DFT results

1. Al5Ni2Co2Ru (space group Amm2): HSE06 density of states within about 0.4 eV of the Fermi energy 0.222 states/eV per atom, electron spin polarization in an energy window around E_F 1.41 %, largest local magnetic moment (spin contribution) 1.221 μB
2. ZnHg5SeTe5 (space group P1), Bi substituting for Te (BiTe) (site 4 of 5), 1 in 15: LDA (remark: doubtful: it includes the strain energy of another functional's geometry) energy of substitution 1.21 eV
3. potassium tetrafluoropalladate(II) (K2PdF4) (space group C2/m), (110) surface, 5.0 Å film: HSE06 electron affinity χ 1.55 eV
4. SbFeO2F2 (space group C2/c), Hf substituting for Sb (HfSb), 1 in 6: r2SCAN (remark: doubtful: two programs disagree under PBEsol) energy of substitution -4.90 eV
5. (110) CaSrO2 surface (space group P4/mmm), 22.3 Å film: HSE06 (remark: doubtful: two programs disagree under PBEsol) calculated E_gap 3.67 eV
6. TaNb2Mn3 (space group P4/mmm), (110) surface, 8.6 Å film: HSE06 magnetization M 0.50 μ_B/atom
7. VNbCSn (space group P-6m2): SevenNet-l3i5 (machine-learned potential) elastic stiffness coefficient c44 42.03 GPa, polycrystalline Poisson's ratio ν (Hill average) 0.372, longitudinal wave velocity of the polycrystalline aggregate 5.525 km/s, transverse sound velocity v_t of the polycrystalline aggregate 2.491 km/s, θ_D from the mean sound velocity 341.2 K
8. (11-20) Sn2PdPt3La2 surface (space group P3m1), 6.9 Å film: HSE06 calculated E_gap 0.00 eV
9. Nb2SC MAX phase (space group P63/mmc), neutral N interstitial, 32-atom cell: PBEsol maximum displacement of a host atom from its unrelaxed position 0.144 Å
10. (10-10) CuMgSb surface (space group P63mc), 11.2 Å film: r2SCAN+SOC E_vac − E_F 4.42 eV
11. Pt8Sc2As (space group P4/mmm), P substituting for As (PAs), 1 in 4: SevenNet-l3i5 (machine-learned potential) energy of substitution -0.74 eV
12. (010) Al3TaTi2 surface (space group Cmmm), 11.9 Å film: HISS E_vac − E_F 4.05 eV
13. RhLiSe2 (space group P-3m1), neutral Rh self-interstitial (Rh(i)), 36-atom cell: PBEsol (remark: doubtful) extinction coefficient κ (λ = 193 nm) 1.700
14. Na2KP (space group Pmmn): HSE12 electron effective mass 0.16 mₑ
15. TiHfS3Se (space group P1): rev-vdW-DF2 volume per atom 21.1 Å^3/atom
16. Ta2RuNiSn2 (space group I-42d): r2SCAN hole eff. mass (directional harmonic avg.) 0.536 mₑ
17. Fe3Co (space group P4/nmm), (100) surface, 5.6 Å film: PBEsol E_vac − E_F 4.13 eV
18. Ga4Cu3IrSr2 (space group P-4m2), neutral Cu vacancy (VCu) (4-fold site), 30-atom cell: r2SCAN density of states within about 0.4 eV of the Fermi energy 0.471 states/eV per atom
19. (110) K2RbP surface (space group Fm-3m), 16.8 Å film: r2SCAN surface energy γ 0.32 J/m2
20. Au3Ni (space group I4/mmm), Pd substituting for Au (PdAu) (site 3 of 3), 8.33% Pd: PBEsol electron spin polarization in an energy window around E_F -6.67 %, largest local magnetic moment (spin contribution) 0.136 μB
21. (100) ScY4S4 surface (space group I4/m), 8.4 Å film: PET-MAD-S 1.6 (machine-learned potential) surface energy γ 1.06 J/m2
22. TlK, thin film exposing the (11-20) face, about 11 Å thick, with Ga for the outermost Tl: PBEsol E_vac − E_F 2.52 eV
23. SnAg2BeTe4 (space group I-42m): LDA (remark: doubtful: the average over energy may be far from the value at the Fermi level itself, and can even change the other way) density of states within about 0.4 eV of the Fermi energy 0.273 states/eV per atom
24. YZnGa3 (space group I4mm), (100) surface, 10.4 Å film: LDA (remark: doubtful: it includes the strain energy of another functional's geometry) surface energy γ 1.02 J/m2